When monoclinic Ag2ZnGeS4 (space group #7) (on the lattice of Ag2ZnSiS4) is calculated with r²SCAN, the calculated smallest direct gap is 1.667 eV. When unstrained Ag2ZnGeS4 (tetragonal, I-42m) is measured, the band gap is 2.5 eV.

We ran r²SCAN on PbSn$_{5}$Se$_{6}$ (space group C2/m, no. 12) (remark: without LO-TO splitting) and found that its ω$_{max}$(Γ) is 144 cm-1.

We ran GGA-PBEsol on NbMoSi4C6 (space group Pmm2) and found that its N(E) within ~0.4 eV of E$_{F}$ is 0.292 states/eV per atom.

When LiScTe$_{2}$ (space group P$\bar{3}$m1, no. 164) is calculated with GGA-PBEsol, the electron effective mass is 0.48 m_e.

When KCsS (space group P63/mmc) is calculated with LDA, the calculated E$_{gap}$ is 1.44 eV.

We ran r²SCAN on Al$_{6}$P$_{2}$As$_{3}$Sb (space group Pmm2, no. 25) (remark: doubtful) and found that its electron effective mass is 0.32 m_e.

When Cd$_{2}$SnGeBr$_{8}$ (space group P$\bar{1}$, no. 2) is calculated with rVV10, the volume is 30.8 Å³ per atom.

We ran r²SCAN on YAlN$_{2}$ (space group C2/m, no. 12) and found that its hole eff. mass (directional harmonic avg.) is 1.050 m_e, its shear modulus (VRH average) is 62.46 GPa, its E$_{Hill}$ is 161.6 GPa, its ν$_{H}$ is 0.294 and its polycrystalline P-wave velocity is 7.072 km s⁻¹.

We ran GFN1-xTB (tight binding) on B$_{4}$N$_{3}$P (space group Cm, no. 8) (-1.5% biaxial strain in the (001) plane) and found that its ΔE vs. the undeformed cell is 7.136 meV/atom and its mean in-plane normal stress in the tension-positive convention is -10.57 GPa.

We ran MACE-MPA-0 (machine-learned potential) on Ba3CaAg4Sn4 (space group C2) and found that its formation energy is -0.52 eV/atom.

When ordered Ga$_{0.4}$Al$_{0.6}$As (space group Cm, no. 8) (at 1 GPa) is calculated with HSE, the calculated smallest direct gap is 2.343 eV.

We ran r²SCAN on Al3PAs2 (space group P3m1) (at 1.5 GPa) and found that its softest optical mode frequency at q = 0 (negative if unstable) is 71.94 cm-1, its isotropic average of the lattice thermal conductivity tensor at 300 K is 63.28 W/mK, its phonon thermal conductivity κ$_{ph}$ in the plane normal to c at 300 K is 70.07 W/mK, its c-axis lattice thermal conductivity at 300 K is 49.70 W/mK and its directionally averaged lattice thermal conductivity at 300 K without isotope scattering is 63.28 W/mK.

We ran r²SCAN on Cs2MgSiS4 (space group I-42m) (remark: without LO-TO splitting) and found that its ω$_{max}$(Γ) is 501 cm-1.

When Ta5Pt (space group C2/m) is calculated with SevenNet-0 (machine-learned potential), the softest optical mode frequency at q = 0 (negative if unstable) is 48.36 cm-1.

When Mg$_{2}$GaPN$_{4}$ (space group Pmn2$_{1}$, no. 31) (+0.8% biaxial strain in the (001) plane) is calculated with r2SCAN+D3(BJ), the ΔE vs. the undeformed cell is 1.592 meV/atom and the mean in-plane normal stress in the tension-positive convention is 2.896 GPa.

When SiN2 (space group Pa-3) (+2.4% biaxial strain in the (001) plane) is calculated with MACE-MPA-0 (machine-learned potential), the volume is 7.7 Å³ per atom.